Computed values

| crystal | symmetry | case | method | result |
|---|---|---|---|---|
| monoclinic Ti<sub>4</sub>TaWAl<sub>6</sub> | C2/m | - | r2SCAN | mean atomic volume 15.9 Å^3/atom |
| triclinic Ga<sub>3</sub>Sb<sub>3</sub>Te<sub>4</sub>Se<sub>2</sub> | P-1 | - | LDA | calculated energy gap 0.00 eV |
| trigonal V<sub>6</sub>N | P-31m | - | optB88-vdW | electronic DOS in a window of about ±0.2 eV centered on the Fermi energy 1.388 states/eV per atom |
| trigonal GaAl<sub>2</sub>P<sub>3</sub> | P3m1 | at 8 GPa | GFN1-xTB (tight binding) | mean atomic volume 19.8 Å^3/atom |
| tetragonal Hf<sub>2</sub>PdPt<sub>3</sub> | P4mm | cell parameters taken from Hf<sub>2</sub>PdAu<sub>3</sub> | r2SCAN | c-axis resistivity–mean free path product 15.95 10⁻¹⁶ Ω m² |
| cubic K<sub>2</sub>ZrTeO<sub>6</sub> | Fm-3m | - | SevenNet-0 (machine-learned potential) | heat of formation -2.06 eV per atom |
| cubic ordered Ta<sub>0.75</sub>Nb<sub>0.25</sub> | Fm-3m | - | LAK | electronic DOS in a window of about ±0.2 eV centered on the Fermi energy 1.347 states/eV per atom; average band velocity magnitude at E<sub>F</sub> 5.420 10⁵ m/s |
| RbAg3Se2 | P-3m1 | - | PET-MAD-S 1.6 (machine-learned potential) | bulk modulus 16 GPa |